First-principles data

Formula; Symmetry; Method; Result
cubic Ir7Mn; Fm-3m; r²SCAN; bulk modulus 333 GPa
tetragonal Pb3RaF8; I4/mmm; r²SCAN; "electron density of states mass 1.7 m_e; effective density of conduction states at 300 K 5.8e+19 per cm³; distance to the next conduction band 0.67 eV; hole mass 5.8 m_e; hole density of states mass 16 m_e; effective density of valence states at 300 K 1.7e+21 per cm³"
orthorhombic ZrCuSr2S5; Cmc2_1; r²SCAN; "elastic constant (C11) 123 GPa; elastic constant (C12) 31.7 GPa; elastic constant (C13) 37.8 GPa; elastic constant (C22) 78.2 GPa; elastic constant (C23) 37.4 GPa; elastic constant (C33) 77.6 GPa"
monoclinic GaGdGe2O7; P2_1/c; r²SCAN; volume 12.1 Å³ per atom
La2ScPd4Ga3; P-4m2; r²SCAN; "interband ε2 (0.5 eV) 92; interband ε2 (0.75 eV) 48; interband ε2 (1 eV) 36; interband ε2 (1.25 eV) 29; interband ε2 (1.5 eV) 20; interband ε2 (2 eV) 14"
scheelite-type LuVO4; I41/a; r²SCAN; "field gradient Vzz (Lu) -6.83 ×10²¹ V/m²; field gradient's asymmetry (Lu) 0.00; quadrupole coupling size (Lu) 577 MHz; highest NQR line (Lu) 124 MHz; field gradient Vzz (V) 5.56 ×10²¹ V/m²; field gradient's asymmetry (V) 0.00"
tetragonal Al3GaZn4La2; P-4m2; r²SCAN; volume 19.8 Å³ per atom
monoclinic CuLi2P2O7; C2/c; r2SCAN+U; volume 12.2 Å³ per atom
NaNiAl3Cl12; P21/c; r2SCAN+U+rVV10; "field gradient Vzz (Na) -0.39 ×10²¹ V/m²; field gradient's asymmetry (Na) 0.48; quadrupole coupling size (Na) 0.971 MHz; highest NQR line (Na) 0.504 MHz; field gradient Vzz (Ni) -1.23 ×10²¹ V/m²; field gradient's asymmetry (Ni) 0.85"
tetragonal LiSiBS4; I-4; r²SCAN; "hole mass (in the ab plane) 1.2 m_e; hole mass (along c) 0.79 m_e"
Zr3Pd12Ag; P4/mmm; r²SCAN; "interband ε2 (0.5 eV) 28; interband ε2 (0.75 eV) 27; interband ε2 (1 eV) 13; interband ε2 (1.25 eV) 9.5; interband ε2 (1.5 eV) 17; interband ε2 (2 eV) 41"
trigonal Ga2Pd2MgLa; P-3m1; r²SCAN; "states at the Fermi level per eV per atom of its element (La 5d) 0.78; states at the Fermi level per eV per atom of its element (La 4f) 0.10; states at the Fermi level per eV per atom of its element (Pd 4d) 0.19; states at the Fermi level per eV per atom of its element (Ga 4s) 0.040; states at the Fermi level per eV per atom of its element (Ga 4p) 0.60"